DFT results

1. adsorbate-free (111) surface of CoSi2 with Si/Co/Si as its top three atomic layers, surface Co atom (bonded to 7 Si, and to N of the adsorbate; 0.5 Å below the adsorbate-free surface's top heavy atom) beside intact adsorbed NH2, areal coverage of 0.91 per square nanometer: RPBE ΔSCF on r2SCAN+rVV10 geometries (remark: its lab check passed, but had no case like this; its calibration, in a metal, may not carry over) Co 2p3/2 binding energy (referenced to the Fermi level, calibrated to one measured line) 778.40 eV
2. bare Co(0001) surface, surface Co atom (bonded to 9 Co, and to S of the adsorbate; level with the adsorbate-free surface's top heavy atom) beside reacted MeSO3H (split into CH3O2S (on Co) and OH (on Co)), areal coverage of 1.19 per square nanometer: r2SCAN ΔSCF on r2SCAN+rVV10 geometries (remark: its lab check passed, but had no case like this; its calibration, in a metal, may not carry over; other products may be lower; about the mean of a spin-split line) Co 2p3/2 binding energy (referenced to the Fermi level, calibrated to one measured line) 778.32 eV